Simulation summary

| compound | case | method | remark | reacting H-C distance at the transition state [Å] | reacting Ru-O distance at the transition state [Å] | reacting O-H distance at the transition state [Å] | reacting Ru-C distance at the transition state [Å] |
|---|---|---|---|---|---|---|---|
| amorphous SiO<sub>2</sub> with 4.1 OH/nm² | reaction O-H* + Ru(chd)(CO)3 → O-Ru(CO)3(chd·H)* (Ru(chd)(CO)3 = tricarbonyl(1,3-cyclohexadiene)ruthenium) at a full inhibitor layer of acetic acid (bound by AcOH + OH* → C2H3O2* + H2O; 3.4 per nm²), less one molecule per cell,, 1.45 nm² cell | r2SCAN+rVV10 | an unconfirmed saddle; one patch of a glass that a learned potential made; the slab has a lower form | 1.12 | 2.65 | 1.85 | 2.61 |